With a calculation of effective masses (r2SCAN on HSE06's structure, without spin-orbit coupling), we obtain for orthorhombic Cd$_{2}$SeS in No. 26 a mean hole mass of 1.02 mₑ, a density-of-states mass of the electrons of 0.13 mₑ, an electron mass in the lightest direction of 0.13 mₑ, an electron mass in the heaviest direction of 0.14 mₑ, an electrons' distance to the next band at their edge of 1.55 eV and a density-of-states mass of the holes of 1.25 mₑ. With r2SCAN, averaged at 300 K, we obtain for cubic Tl$_{3}$ScCl$_{6}$ in No. 225 a mean hole mass of 0.742 mₑ. Calculations on monoclinic AgGaTeSe in No. 9 with r2SCAN+rVV10, averaged at 300 K yield a mean hole mass of 0.39 mₑ. With r2SCAN, averaged at 300 K, we obtain for mackinawite (FeS) in No. 129 a mean hole mass of 1.82 mₑ. With r2SCAN, averaged at 300 K, we obtain for Cu2SnS2 in P-3m1 a mean hole mass of 0.582 mₑ. With r2SCAN, averaged at 300 K, we obtain for triclinic Pb$_{6}$B$_{10}$O$_{21}$ in No. 2 a mean hole mass of 1.57 mₑ. Calculations on Li2SnGeS4 in I-42m with r2SCAN, averaged at 300 K yield a mean hole mass of 0.69 mₑ. Calculations on orthorhombic SrCaPb in No. 62 with r2SCAN+rVV10, averaged at 300 K yield a mean hole mass of 0.41 mₑ. With r2SCAN, averaged at 300 K, we obtain for trigonal Tl$_{4}$As$_{2}$O$_{7}$ in No. 164 a mean hole mass of 1.43 mₑ. With r2SCAN+rVV10, averaged at 300 K, we obtain for Rb2PdPt2Te4 in Fmmm a mean hole mass of 0.57 mₑ. Calculations on Mn2PbAs2 in P-3m1 with r2SCAN+rVV10, averaged at 300 K yield a mean hole mass of 0.71 mₑ. Calculations on monoclinic InSeCl in No. 11 with r2SCAN+rVV10, averaged at 300 K yield a mean hole mass of 0.76 mₑ.